First-principles data

Formula, Space group, Functional, Result
Co₂CuTi, P3m1, DFT-PBE, net magnetic moment μ 0.7 Bohr magnetons per atom
Ba₂O₆SnZr, P4/mmm, DFT-PBE, electron band mass 0.39 m_0